| Compound | Symmetry | Case | Functional | Result |
|---|---|---|---|---|
| tetragonal NbRh5Si | P4/mmm, tetragonal | neutral silicon antisite on the rhodium site (Si_Rh) (11-fold site), 28 atoms per supercell | HSEsol | density of states within about 0.4 eV of the Fermi level 0.477 states/eV per atom |
| Ag4Zn2Al | Cmmm | Sn substituting for Al, 1 in 4 | DFT-LDA | density of states within about 0.4 eV of the Fermi level 0.277 states/eV per atom |
| cubic NaPt3O4 | Pm-3n, cubic | - | BEEF-vdW | density of states within about 0.4 eV of the Fermi level 0.297 states/eV per atom |
| orthorhombic Pt5Ni2Si | Pbam, orthorhombic | neutral silicon antisite on the nickel site (Si_Ni), 32 atoms per supercell | GGA-PBEsol | density of states within about 0.4 eV of the Fermi level 1.015 states/eV per atom; spin polarisation near the Fermi level -4.86 %; net spin moment of the cell 1.014 μB; largest spin moment on one atom 0.185 μB |
| cubic Ta (tantalum) | Fd-3m, cubic | - | HISS | density of states within about 0.4 eV of the Fermi level 0.999 states/eV per atom |
| cubic Sc3SiC | Pm-3m, cubic | neutral carbon antisite on the silicon site (C_Si), 35 atoms per supercell | GGA-PBEsol | density of states within about 0.4 eV of the Fermi level 0.494 states/eV per atom |
| L12 VRh3 | - | tungsten incorporated on the vanadium sublattice (W_V), 1-in-8 replacement | GGA-PBEsol | density of states within about 0.4 eV of the Fermi level 0.728 states/eV per atom |
| monoclinic La3Au2Cu4 | C2/m, monoclinic | neutral gold vacancy defect (Vac_Au), 27 atoms per supercell | HSE03 | density of states within about 0.4 eV of the Fermi level 0.613 states/eV per atom |
| 1T-platinum diselenide | - | rhodium incorporated on the platinum sublattice (Rh_Pt), 1-in-9 replacement | optB88-vdW | density of states within about 0.4 eV of the Fermi level 0.216 states/eV per atom |
| Sn3P4 | R-3m | neutral P-on-Sn antisite (3-fold site), 28-atom cell | GGA-PBEsol | density of states within about 0.4 eV of the Fermi level 0.307 states/eV per atom |
| hexagonal Hf3Rh2Al3 | P-62m, hexagonal | neutral hafnium antisite on the rhodium site (Hf_Rh), 24 atoms per supercell | r2SCAN+D3(BJ)+SOC | density of states within about 0.4 eV of the Fermi level 0.527 states/eV per atom |
| orthorhombic Ba2Pt3ZnSi4 | C222, orthorhombic | - | BEEF-vdW | density of states within about 0.4 eV of the Fermi level 0.476 states/eV per atom |
| orthorhombic FePt6Ni5 | Cmmm, orthorhombic | - | r2SCAN+rVV10 | density of states within about 0.4 eV of the Fermi level 0.874 states/eV per atom; spin polarisation near the Fermi level -57.03 %; largest spin moment on one atom 3.427 μB |
| cubic HoNi4Au | F-43m, cubic | - | optB88-vdW+U+SOC | density of states within about 0.4 eV of the Fermi level 1.153 states/eV per atom; largest spin moment on one atom 3.859 μB; largest orbital moment on one atom, in size 2.666 μB |
| monoclinic SrCa5Ag6 | P2/m, monoclinic | neutral calcium vacancy defect (Vac_Ca) (site 1 of 3), 24 atoms per supercell | HSE12s | density of states within about 0.4 eV of the Fermi level 0.513 states/eV per atom |
| tetragonal SrMgRh2Ge2 | P4mm, tetragonal | gallium incorporated on the germanium sublattice (Ga_Ge) (site 1 of 2), 1-in-8 replacement | r²SCAN | density of states within about 0.4 eV of the Fermi level 0.375 states/eV per atom |
| Co3Ag3Cu | R3m | Au substituting for Ag (site 2 of 3), 8.33% Au | GGA-PBEsol | density of states within about 0.4 eV of the Fermi level 0.798 states/eV per atom; spin polarisation near the Fermi level -59.82 %; net spin moment of the cell 20.15 μB; largest spin moment on one atom 1.751 μB |
| rhombohedral Y2IrNi3 | R-3m, rhombohedral | gold incorporated on the iridium sublattice (Au_Ir), 1-in-4 replacement | GGA-PBEsol | density of states within about 0.4 eV of the Fermi level 0.780 states/eV per atom |
| CsCl-type NiMn | - | tungsten incorporated on the manganese sublattice (W_Mn), x_W = 12.5% | WC | density of states within about 0.4 eV of the Fermi level 0.992 states/eV per atom; spin polarisation near the Fermi level -33.37 %; net spin moment of the cell 29.37 μB; largest spin moment on one atom 3.498 μB |
| tetragonal SrCuO2 | - | - | WC | density of states within about 0.4 eV of the Fermi level 0.218 states/eV per atom |
| tetragonal Sr2Pd3AuGa4 | P-4m2, tetragonal | - | r2SCAN+rVV10 | density of states within about 0.4 eV of the Fermi level 0.473 states/eV per atom |
| hexagonal Pt2Sn3 | P6_3/mmc, hexagonal | lutetium incorporated on the tin sublattice (Lu_Sn) (10-fold site), x_Lu = 16.7% | r2SCAN+SOC | density of states within about 0.4 eV of the Fermi level 0.272 states/eV per atom |
| Mg5Pt2 | P-1 | neutral Mg vacancy (next to 8 Mg and 4 Pt), 28-atom cell | GGA-PBEsol | density of states within about 0.4 eV of the Fermi level 0.362 states/eV per atom |
| Sr2Cu2Zn | C2/m | Li substituting for Cu, 1 in 14 | HSE | density of states within about 0.4 eV of the Fermi level 0.473 states/eV per atom |